DFT results

At the r²SCAN molecular dynamics level, the recoil ejection of N from the surface of GaN(0001) partially F-terminated, 3 F to every 4 top-layer Ga (single trajectory, N bonded to 4 Ga atoms of the slab and 2.34 Å lower than the highest atom, given 11.44 eV of kinetic energy along the outward normal, 1.05 nm² supercell, T = 0 K) shows a potential energy change at 4.37 fs of 1.22 eV, a potential energy change at 9.12 fs of 3.28 eV, a potential energy change at 13.68 fs of 5.52 eV, a potential energy change at 20.43 fs of 7.08 eV, a potential energy change at 29.15 fs of 8.06 eV and a potential energy change at 40.68 fs of 8.38 eV.